DFT results

Formula  Symmetry  Theory  Result
K6MoO3(SO4)F4  P3m1  r²SCAN  misfit strain for the best symmetry-preserving match to Si(111) 0.6 %; smallest commensurate supercell area on Si(111) with at most 2% strain 51 Å²; misfit strain for the best simple symmetry-preserving match to Si(111) 0.6 %; in-plane strain for the best simple epitaxial match to the silicon (111) substrate 0.6 %
B2 MnRh  -  r²SCAN  misfit strain for the best symmetry-preserving match to Si(111) 3.6 %; smallest commensurate supercell area on Si(111) with at most 2% strain 103 Å²; misfit strain for the best simple symmetry-preserving match to Si(111) 10.3 %; in-plane strain for the best simple epitaxial match to the silicon (111) substrate 10.3 %
Ag6Mo2O7ClF3  P3m1  r²SCAN  misfit strain for the best symmetry-preserving match to Si(111) 3.4 %; misfit strain for the best simple symmetry-preserving match to Si(111) 3.4 %; in-plane strain for the best simple epitaxial match to the silicon (111) substrate 3.4 %
YZnPO  R-3m  r²SCAN  misfit strain for the best symmetry-preserving match to Si(111) 0.0 %; smallest commensurate supercell area on Si(111) with at most 2% strain 13 Å²; misfit strain for the best simple symmetry-preserving match to Si(111) 0.0 %; in-plane strain for the best simple epitaxial match to the silicon (111) substrate 0.0 %